Computed values

r2SCAN+U predicts that CoU2O6 [C2/c] (remark: the magnetic order is undecided) has a net spin moment of 0.6 μB per atom.

r2SCAN+rVV10 gives As1 Cs1 Pb1 [R3m, no. 160] an E_f of -0.5 eV atom⁻¹.

r²SCAN gives K2SnF6 [P-3m1] a r2SCAN-calculated ε_inf of 2.06.

r²SCAN gives CoPd [P4/mmm] an atomic volume of 13 Å³ per atom.

r²SCAN gives Cu1 Mg1 Mn3 O12 Ti3 [P1, no. 1] (remark: the magnetic order is undecided) a largest local moment of 3.95 μB, a magnetic polarization J of 0.34 T, an abs((N_↑ − N_↓)/(N_↑ + N_↓)) at E_F of 100 % and an energy gain of the FM state over the most stable alternative spin configuration of -23 meV per magnetic atom.

r²SCAN predicts that B12 Nb5 Pd2 [Immm, no. 71] has a crystal density of 7.45 g cm⁻³, a cohesive energy of 6.63 eV atom⁻¹ and an electronic density of states at the Fermi level N(E_F) of 0.36 per eV per atom.

r2SCAN+rVV10 gives C6 Cl2 Pb1 [R-3m, no. 166] a crystal density of 3.84 g cm⁻³, an energy relative to competing phases of 47 meV per atom, a cohesive energy of 6.22 eV atom⁻¹ and an electronic density of states at the Fermi level N(E_F) of 0.00 per eV per atom.

r2SCAN+rVV10 predicts that Ag2 Na1 P1 S4 [I-42m, no. 121] has a crystal density of 3.98 g cm⁻³, an energy relative to competing phases of 9 meV per atom and a cohesive energy of 3.43 eV atom⁻¹.

r²SCAN gives Na2LiTlF6 [R-3] an E_f of -2.6 eV atom⁻¹.

HSE gives Ba3HgTa2O9 [P-3m1] a calculated E_g^dir of 4.96 eV, a crystal density of 8.36 g cm⁻³ and an energy relative to competing phases of 31 meV per atom.

r²SCAN predicts that Be(BF4)2 (beryllium tetrafluoroborate) [I-42d, no. 122] has an atomic volume of 15 Å³ per atom.

r²SCAN predicts that Lu1 Tl3 [Pm-3m, no. 221] has a crystal density of 12.63 g cm⁻³, an energy relative to competing phases of 9 meV per atom and an electronic density of states at the Fermi level N(E_F) of 0.50 per eV per atom.

r²SCAN gives YZrS2 [P4/mmm] an atomic volume of 19 Å³ per atom.

r2SCAN+rVV10 predicts that Ag2BiTeI3 [Amm2] has an atomic volume of 35 Å³ per atom.

r²SCAN gives ZrCuSiAs-type LaMnAsO a calculated bandgap of 1.0 eV. In experiments on it, the band gap is 1.0 eV (approximate).

r2SCAN+rVV10 gives PdTcBr6 [C2/m] an atomic volume of 28 Å³ per atom.